According to DFT (r2SCAN), B<sub>2</sub>NbTa (Amm2, orthorhombic) has an Im ε<sub>inter</sub> at ħω = 3 eV of 13 and an Im ε<sub>inter</sub> at ħω = 5 eV of 13. At the DFT (r2SCAN) level, Cu<sub>4</sub>Ga<sub>2</sub>Sc<sub>3</sub> (P-3m1, trigonal) shows an Im ε<sub>inter</sub> at ħω = 3 eV of 12 and an Im ε<sub>inter</sub> at ħω = 5 eV of 9.8. At the DFT (r2SCAN) level, MgVPd2 (P4/mmm) shows an Im ε<sub>inter</sub> at ħω = 0.5 eV of 80, an Im ε<sub>inter</sub> at ħω = 0.75 eV of 58, an Im ε<sub>inter</sub> at ħω = 1 eV of 52, an Im ε<sub>inter</sub> at ħω = 1.25 eV of 45, an Im ε<sub>inter</sub> at ħω = 1.5 eV of 39 and an Im ε<sub>inter</sub> at ħω = 2 eV of 20. At the DFT (r2SCAN) level, AgAuPd (C2, monoclinic) shows an Im ε<sub>inter</sub> at ħω = 0.5 eV of 33, an Im ε<sub>inter</sub> at ħω = 0.75 eV of 18, an Im ε<sub>inter</sub> at ħω = 1 eV of 19, an Im ε<sub>inter</sub> at ħω = 1.25 eV of 18, an Im ε<sub>inter</sub> at ħω = 1.5 eV of 17 and an Im ε<sub>inter</sub> at ħω = 2 eV of 15. At the DFT (r2SCAN) level, HfPt5Al (P4/mmm) shows an Im ε<sub>inter</sub> at ħω = 0.5 eV of 10, an Im ε<sub>inter</sub> at ħω = 0.75 eV of 9.1, an Im ε<sub>inter</sub> at ħω = 1 eV of 14, an Im ε<sub>inter</sub> at ħω = 1.25 eV of 14, an Im ε<sub>inter</sub> at ħω = 1.5 eV of 17 and an Im ε<sub>inter</sub> at ħω = 2 eV of 37. At the r2SCAN+U+rVV10 level, O<sub>2</sub>TeV (C2/m, monoclinic) shows an Im ε<sub>inter</sub> at ħω = 0.5 eV of 0.96, an Im ε<sub>inter</sub> at ħω = 0.75 eV of 1.8, an Im ε<sub>inter</sub> at ħω = 1 eV of 2.7, an Im ε<sub>inter</sub> at ħω = 1.25 eV of 2.2, an Im ε<sub>inter</sub> at ħω = 1.5 eV of 5.2 and an Im ε<sub>inter</sub> at ħω = 2 eV of 4.1. At the r2SCAN+rVV10 level, Eu<sub>2</sub>PbS<sub>3</sub> (P-3m1, trigonal) shows an Im ε<sub>inter</sub> at ħω = 3 eV of 1.2 and an Im ε<sub>inter</sub> at ħω = 5 eV of 16. According to r2SCAN+rVV10, Cu<sub>3</sub>La<sub>4</sub>Sb<sub>8</sub> (I-42m, tetragonal) has an Im ε<sub>inter</sub> at ħω = 0.5 eV of 17, an Im ε<sub>inter</sub> at ħω = 0.75 eV of 22, an Im ε<sub>inter</sub> at ħω = 1 eV of 18, an Im ε<sub>inter</sub> at ħω = 1.25 eV of 11, an Im ε<sub>inter</sub> at ħω = 1.5 eV of 9.2 and an Im ε<sub>inter</sub> at ħω = 2 eV of 12. At the DFT (r2SCAN) level, NbTi<sub>2</sub>Y (P4/mmm, tetragonal) shows an Im ε<sub>inter</sub> at ħω = 0.5 eV of 68, an Im ε<sub>inter</sub> at ħω = 0.75 eV of 58, an Im ε<sub>inter</sub> at ħω = 1 eV of 48, an Im ε<sub>inter</sub> at ħω = 1.25 eV of 26, an Im ε<sub>inter</sub> at ħω = 1.5 eV of 23 and an Im ε<sub>inter</sub> at ħω = 2 eV of 20. According to DFT (r2SCAN), SnZnZr<sub>4</sub> (P4/mcc, tetragonal) has an Im ε<sub>inter</sub> at ħω = 0.5 eV of 72, an Im ε<sub>inter</sub> at ħω = 0.75 eV of 48, an Im ε<sub>inter</sub> at ħω = 1 eV of 33, an Im ε<sub>inter</sub> at ħω = 1.25 eV of 24, an Im ε<sub>inter</sub> at ħω = 1.5 eV of 20 and an Im ε<sub>inter</sub> at ħω = 2 eV of 19. According to DFT (r2SCAN), MgNi<sub>2</sub>Sn<sub>4</sub> (R-3m, rhombohedral) has an Im ε<sub>inter</sub> at ħω = 3 eV of 17 and an Im ε<sub>inter</sub> at ħω = 5 eV of 7.2. At the DFT (r2SCAN) level, AlGaV (Cmmm, orthorhombic) shows an Im ε<sub>inter</sub> at ħω = 3 eV of 22 and an Im ε<sub>inter</sub> at ħω = 5 eV of 17. According to DFT (r2SCAN), EuGaSn (P6<sub>3</sub>/mmc, hexagonal) has an Im ε<sub>inter</sub> at ħω = 3 eV of 18 and an Im ε<sub>inter</sub> at ħω = 5 eV of 6.8. At the DFT (r2SCAN) level, Ge<sub>3</sub>MoPd<sub>2</sub> (Pmc2<sub>1</sub>, orthorhombic) shows an Im ε<sub>inter</sub> at ħω = 3 eV of 19 and an Im ε<sub>inter</sub> at ħω = 5 eV of 12. At the DFT (r2SCAN) level, CrMnZn (Imm2, orthorhombic) shows an Im ε<sub>inter</sub> at ħω = 0.5 eV of 0.20, an Im ε<sub>inter</sub> at ħω = 0.75 eV of 4.2, an Im ε<sub>inter</sub> at ħω = 1 eV of 11, an Im ε<sub>inter</sub> at ħω = 1.25 eV of 18, an Im ε<sub>inter</sub> at ħω = 1.5 eV of 20 and an Im ε<sub>inter</sub> at ħω = 2 eV of 19. At the DFT (r2SCAN) level, B<sub>2</sub>Cr<sub>3</sub>W (Fmm2, orthorhombic) shows an Im ε<sub>inter</sub> at ħω = 3 eV of 20 and an Im ε<sub>inter</sub> at ħω = 5 eV of 14. At the DFT (r2SCAN) level, Co<sub>2</sub>LaMn (R-3m, rhombohedral) shows an Im ε<sub>inter</sub> at ħω = 0.5 eV of 65, an Im ε<sub>inter</sub> at ħω = 0.75 eV of 31, an Im ε<sub>inter</sub> at ħω = 1 eV of 28, an Im ε<sub>inter</sub> at ħω = 1.25 eV of 26, an Im ε<sub>inter</sub> at ħω = 1.5 eV of 28 and an Im ε<sub>inter</sub> at ħω = 2 eV of 18. According to DFT (r2SCAN), LaSe<sub>3</sub>Ta (C2/m, monoclinic) has an Im ε<sub>inter</sub> at ħω = 0.5 eV of 4.1, an Im ε<sub>inter</sub> at ħω = 0.75 eV of 3.1, an Im ε<sub>inter</sub> at ħω = 1 eV of 3.4, an Im ε<sub>inter</sub> at ħω = 1.25 eV of 2.8, an Im ε<sub>inter</sub> at ħω = 1.5 eV of 2.6 and an Im ε<sub>inter</sub> at ħω = 2 eV of 3.8. According to DFT (r2SCAN), Cu<sub>2</sub>Pt<sub>3</sub>Zn (P-3m1, trigonal) has an Im ε<sub>inter</sub> at ħω = 0.5 eV of 36, an Im ε<sub>inter</sub> at ħω = 0.75 eV of 28, an Im ε<sub>inter</sub> at ħω = 1 eV of 28, an Im ε<sub>inter</sub> at ħω = 1.25 eV of 33, an Im ε<sub>inter</sub> at ħω = 1.5 eV of 29 and an Im ε<sub>inter</sub> at ħω = 2 eV of 24. At the r2SCAN+rVV10 level, TbTe<sub>3</sub> (Cmcm, orthorhombic) shows an Im ε<sub>inter</sub> at ħω = 0.5 eV of 26, an Im ε<sub>inter</sub> at ħω = 0.75 eV of 32, an Im ε<sub>inter</sub> at ħω = 1 eV of 14, an Im ε<sub>inter</sub> at ħω = 1.25 eV of 6.8, an Im ε<sub>inter</sub> at ħω = 1.5 eV of 4.2 and an Im ε<sub>inter</sub> at ħω = 2 eV of 2.2. At the DFT (r2SCAN) level, TiPt6Zn5 (C2/m) shows an Im ε<sub>inter</sub> at ħω = 0.5 eV of 73, an Im ε<sub>inter</sub> at ħω = 0.75 eV of 53, an Im ε<sub>inter</sub> at ħω = 1 eV of 33, an Im ε<sub>inter</sub> at ħω = 1.25 eV of 29, an Im ε<sub>inter</sub> at ħω = 1.5 eV of 25 and an Im ε<sub>inter</sub> at ħω = 2 eV of 24. According to r2SCAN+rVV10, Ba3Pd4Sb4 (C2/m) has an Im ε<sub>inter</sub> at ħω = 3 eV of 7.9 and an Im ε<sub>inter</sub> at ħω = 5 eV of 6.8. According to DFT (r2SCAN), Mo<sub>5</sub>Nb<sub>6</sub>Si (Immm, orthorhombic) has an Im ε<sub>inter</sub> at ħω = 3 eV of 23 and an Im ε<sub>inter</sub> at ħω = 5 eV of 16. At the DFT (r2SCAN) level, As<sub>3</sub>La<sub>2</sub>Ni<sub>4</sub>Sb (P-4m2, tetragonal) shows an Im ε<sub>inter</sub> at ħω = 0.5 eV of 72, an Im ε<sub>inter</sub> at ħω = 0.75 eV of 36, an Im ε<sub>inter</sub> at ħω = 1 eV of 21, an Im ε<sub>inter</sub> at ħω = 1.25 eV of 18, an Im ε<sub>inter</sub> at ħω = 1.5 eV of 16 and an Im ε<sub>inter</sub> at ħω = 2 eV of 15. At the r2SCAN+rVV10 level, RhIn6Bi2 (P-62m) shows an Im ε<sub>inter</sub> at ħω = 3 eV of 15 and an Im ε<sub>inter</sub> at ħω = 5 eV of 4.1. At the DFT (r2SCAN) level, Sr9CaSi6 (I4/m) shows an Im ε<sub>inter</sub> at ħω = 0.5 eV of 3.9, an Im ε<sub>inter</sub> at ħω = 0.75 eV of 6.2, an Im ε<sub>inter</sub> at ħω = 1 eV of 6.6, an Im ε<sub>inter</sub> at ħω = 1.25 eV of 7.5, an Im ε<sub>inter</sub> at ħω = 1.5 eV of 12 and an Im ε<sub>inter</sub> at ħω = 2 eV of 14. At the r2SCAN+rVV10 level, La<sub>5</sub>SSe<sub>5</sub> (C2/m, monoclinic) shows an Im ε<sub>inter</sub> at ħω = 0.5 eV of 9.0, an Im ε<sub>inter</sub> at ħω = 0.75 eV of 11, an Im ε<sub>inter</sub> at ħω = 1 eV of 8.8, an Im ε<sub>inter</sub> at ħω = 1.25 eV of 3.2, an Im ε<sub>inter</sub> at ħω = 1.5 eV of 1.6 and an Im ε<sub>inter</sub> at ħω = 2 eV of 1.3. At the r2SCAN+rVV10 level, MgSbY (I4/mmm, tetragonal) shows an Im ε<sub>inter</sub> at ħω = 0.5 eV of 21, an Im ε<sub>inter</sub> at ħω = 0.75 eV of 25, an Im ε<sub>inter</sub> at ħω = 1 eV of 16, an Im ε<sub>inter</sub> at ħω = 1.25 eV of 13, an Im ε<sub>inter</sub> at ħω = 1.5 eV of 13 and an Im ε<sub>inter</sub> at ħω = 2 eV of 11. At the r2SCAN+rVV10 level, TiMo2Se4S2 (P3m1) shows an Im ε<sub>inter</sub> at ħω = 0.5 eV of 0.20, an Im ε<sub>inter</sub> at ħω = 0.75 eV of 0.48, an Im ε<sub>inter</sub> at ħω = 1 eV of 0.64, an Im ε<sub>inter</sub> at ħω = 1.25 eV of 2.0, an Im ε<sub>inter</sub> at ħω = 1.5 eV of 3.3 and an Im ε<sub>inter</sub> at ħω = 2 eV of 6.0. According to DFT (r2SCAN), CaCuGa (Pnma) has an Im ε<sub>inter</sub> at ħω = 0.5 eV of 62, an Im ε<sub>inter</sub> at ħω = 0.75 eV of 49, an Im ε<sub>inter</sub> at ħω = 1 eV of 37, an Im ε<sub>inter</sub> at ħω = 1.25 eV of 24, an Im ε<sub>inter</sub> at ħω = 1.5 eV of 17 and an Im ε<sub>inter</sub> at ħω = 2 eV of 16. According to DFT (r2SCAN), B<sub>2</sub>CoTi<sub>2</sub> (P4/mbm, tetragonal) has an Im ε<sub>inter</sub> at ħω = 0.5 eV of 50, an Im ε<sub>inter</sub> at ħω = 0.75 eV of 30, an Im ε<sub>inter</sub> at ħω = 1 eV of 23, an Im ε<sub>inter</sub> at ħω = 1.25 eV of 23, an Im ε<sub>inter</sub> at ħω = 1.5 eV of 21 and an Im ε<sub>inter</sub> at ħω = 2 eV of 21. At the DFT (r2SCAN) level, GeMoV<sub>2</sub> (P4<sub>2</sub>/mmc, tetragonal) shows an Im ε<sub>inter</sub> at ħω = 0.5 eV of 93, an Im ε<sub>inter</sub> at ħω = 0.75 eV of 62, an Im ε<sub>inter</sub> at ħω = 1 eV of 50, an Im ε<sub>inter</sub> at ħω = 1.25 eV of 47, an Im ε<sub>inter</sub> at ħω = 1.5 eV of 40 and an Im ε<sub>inter</sub> at ħω = 2 eV of 35.